the reaction MoF6* → MoF5* + F* on Mo(110) precovered with 10.7 F per nm² (1.12 nm² cell) was studied in optB88-vdW//rev-vdW-DF2 (remark: this method puts whole depositions too far uphill; the layer rearranges into a higher form than its reference, and a lower one may exist; an adsorbed state may be short-lived; it may split as it lands; the layer has a lower arrangement that the search missed), where its energy change of the surface reaction, each species adsorbed on its own equals -0.99 eV.
Hf_{C} in diamond (C) (charge +1, spin 1/2, about Cs symmetry, nucleus: C with 3 C at 1.46 to 1.53 Å and 1 Hf at 1.89 Å, with the most spin, mean of 2 alike) was studied in r2SCAN on HSE06 geometries (remark: in a test radical the isotropic part was over 25% off the all-electron value), where its ¹³C Fermi contact term a equals 42.3 MHz and its ¹³C anisotropic hyperfine parameter b (A∥ = a + 2b) equals 30.1 MHz.
Within r2SCAN+rVV10 on rescaled r2SCAN geometries, He trapped at a vacancy of Pd in Pd2Si (P-62m) (the lowest of the inequivalent Pd sites, He next to 5 Si and 12 Pd, including the vacancy's formation, He taken from He gas, removed Pd referred to the pure element) (remark: not checked against measurements) is found to have a dissolution energy neglecting zero-point vibrations of 2.54 eV and a ΔE_sol (with r2SCAN ZPE correction) of 2.62 eV.
Within DFT-r2SCAN, the P_{In}-Si_{In} complex in zinc-blende InP (F-43m) (lowest-energy configuration for each charge state) (remark: the pair may not be bound) is found to have a (2+/3+) level relative to the valence band maximum of 0.02 eV, a d(E_T − E_V)/dp, +3/+2 level of 4 meV/GPa and a ∂(E_CBM − ε(+3/+2))/∂P of 81 meV/GPa.